DFT results

At the MACE-MPA-0 (machine-learned potential) level, CdHfNbC (#10) shows a lowest zone-center optical phonon frequency (negative if imaginary) of 62.10 cm⁻¹.
At the EAM (force field) level, TiAg6Al (#25) shows a lowest zone-center optical phonon frequency (negative if imaginary) of 67.05 cm⁻¹.
At the r²SCAN level, nickeline (NiAs) (P63/mmc) shows a lowest zone-center optical phonon frequency (negative if imaginary) of 118.2 cm⁻¹.
At the PET-OMat-S+D3(BJ) (machine-learned potential) level, C22H12Se4 (#2) shows a lowest zone-center optical phonon frequency (negative if imaginary) of 20.44 cm⁻¹.
According to SG4, Ag7Cu (Fm-3m) has a lowest zone-center optical phonon frequency (negative if imaginary) of 61.06 cm⁻¹.
At the GGA-PBEsol level, LaPtSn2Si (#107) shows a lowest zone-center optical phonon frequency (negative if imaginary) of 69.50 cm⁻¹.
According to HSE, MnFe2Pb3 (Cmmm) has a lowest zone-center optical phonon frequency (negative if imaginary) of 47.17 cm⁻¹.
At the SevenNet-0 (machine-learned potential) level, Al8N2AsP3Sb2 (C2) shows a lowest zone-center optical phonon frequency (negative if imaginary) of 69.87 cm⁻¹.
At the HSE level, BaLa2Pt (#166) shows a lowest zone-center optical phonon frequency (negative if imaginary) of 16.58 cm⁻¹.
At the PET-OMat-S (machine-learned potential) level, V11Mn (#71) shows a lowest zone-center optical phonon frequency (negative if imaginary) of 140.0 cm⁻¹.
According to r²SCAN, silica (#230) (+0.75% biaxial strain in the (111) plane) has a lowest zone-center optical phonon frequency (negative if imaginary) of 21.55 cm⁻¹.
According to GGA-PBEsol, Ga3S4 (#12) has a lowest zone-center optical phonon frequency (negative if imaginary) of 60.71 cm⁻¹.
At the PET-OMAD-S (machine-learned potential) level, Ir8Li3CuGe4 (I4/mmm) shows a lowest zone-center optical phonon frequency (negative if imaginary) of 80.78 cm⁻¹.
According to GGA-PBEsol, Zr6C2O (#136) has a lowest zone-center optical phonon frequency (negative if imaginary) of 55.87 cm⁻¹.
According to PET-OMat-S (machine-learned potential), MgIrNiGa (#216) has a lowest zone-center optical phonon frequency (negative if imaginary) of 144.0 cm⁻¹.
At the r²SCAN level, ScCo3B2 (#191) shows a lowest zone-center optical phonon frequency (negative if imaginary) of 164.3 cm⁻¹.
At the MEAM (force field) level, MnFeCoNi (#119) shows a lowest zone-center optical phonon frequency (negative if imaginary) of 180.9 cm⁻¹.
According to PET-OMat-S (machine-learned potential), NiAuPd3Ga (#187) has a lowest zone-center optical phonon frequency (negative if imaginary) of -61.95 cm⁻¹.
According to SevenNet-0 (machine-learned potential), BaAuPdGe2 (I-4m2) has a lowest zone-center optical phonon frequency (negative if imaginary) of -39.52 cm⁻¹.
According to SevenNet-l3i5 (machine-learned potential), KYIn2I6 (#146) has a lowest zone-center optical phonon frequency (negative if imaginary) of 19.20 cm⁻¹.
According to rigid-ion Morse (force field), Zn2MgSi2O7 (#113) has a lowest zone-center optical phonon frequency (negative if imaginary) of -54.94 cm⁻¹.
At the PET-MAD-S 1.6 (machine-learned potential) level, Cu2Ge2PBi3 (#5) shows a lowest zone-center optical phonon frequency (negative if imaginary) of 40.98 cm⁻¹.
According to SG4, AgCuCoSn (#47) has a lowest zone-center optical phonon frequency (negative if imaginary) of 83.43 cm⁻¹.
According to GGA-PBEsol, MnCo2Al3 (#139) has a lowest zone-center optical phonon frequency (negative if imaginary) of 164.5 cm⁻¹.